Computed values

r2SCAN on HSE06 geometries gives Ti_Hf–Va_O in o-HfO2 in No. 29 (-1 charge state, spin-1/2, at the O site with 4 Hf neighbors at an average distance of 2.18 Å, near-C1 symmetry) (remark: the electron may be partly the host's own) a total spin-up minus spin-down population of the Hf atoms of 0.04 electrons, a total spin-up minus spin-down population of the O atoms of 0.09 electrons and a total spin-up minus spin-down population of the Ti atoms of 0.87 electrons.